CsCl-type BaTe, at 3 GPa / r²SCANh / theoretical lowest direct bandgap: 1.838 eV